First-principles data

At the PBEsol level, MnGaF6 [No. 148] shows a magnetic moment per atom of 0.5 μ_B/atom.